tetragonal LiHfON in I41md, tetragonal by DFT-r2SCAN => calculated band gap 3.0 eV
tetragonal VNi5Cu2 in I4/mmm, tetragonal by DFT-r2SCAN => formation enthalpy -0.1 eV per atom
cubic Sc3MoN4 in I-43m, cubic by DFT-r2SCAN => magnetic moment per atom 0.0 μB/atom
tetragonal ZrNbSn in I4/mmm, tetragonal by r2SCAN, from the optical spectrum => Drude plasma energy ħω_p 3.84 eV
monoclinic Hf3SnO8 in P2, monoclinic by BSE on r2SCAN => O K-edge linear dichroism 2.04 Mb, BSE core-exciton binding energy of the first O K-edge peak 0.0 eV
tetragonal Pd3Cu13 in P4/mmm, tetragonal by r2SCAN, at 300 K with vibrations => phonon-corrected volume V at 300 K from the r2SCAN meta-GGA 12.33 Å3/atom
Cd2GeSiAs4 in I-4 by DFT-r2SCAN => largest principal value of the r2SCAN BTE lattice thermal conductivity tensor at 300 K 7.21 W m-1 K-1
SrCd2In in Amm2, (104) surface by DFT-r2SCAN => surface energy 0.7 J/m²
orthorhombic MnGaSbO5 in Pbam, orthorhombic by r2SCAN+U => formation enthalpy -1.8 eV per atom
orthorhombic MgCd2S3 in Imm2, orthorhombic by Boltzmann equation in r2SCAN+rVV10 => wave-like tunneling fraction of the lattice thermal conductivity at 300 K from the Boltzmann transport equation with r2SCAN 1.20 %, max/min LTC anisotropy at 300 K (DFT-r2SCAN + BTE) 1.59, smallest principal value of the lattice thermal conductivity tensor at 300 K from the Boltzmann transport equation with r²SCAN 6.56 W m-1 K-1, average frequency-normalised phonon linewidth at 300 K (Boltzmann transport, r2SCAN) 1.24 %, direction-averaged lattice thermal conductivity κL at 300 K from dispersion-corrected r2SCAN 8.13 W m-1 K-1
monoclinic Ba3Ge2As4 in P21/c, monoclinic by r2SCAN+rVV10 => K0 43 GPa
rhombohedral Zn3InAlO6 in R3m, rhombohedral by Boltzmann equation in r2SCAN => wave-like tunneling fraction of the lattice thermal conductivity at 300 K from the Boltzmann transport equation with r2SCAN 0.89 %, max/min LTC anisotropy at 300 K (DFT-r2SCAN + BTE) 2.04, minimum over directions of the r2SCAN lattice thermal conductivity (LTC) at 300 K 15.0 W m-1 K-1, average frequency-normalised phonon linewidth at 300 K (Boltzmann transport, r2SCAN) 1.02 %, r2SCAN BTE lattice thermal conductivity at 300 K, averaged over x, y and z 25.37 W m-1 K-1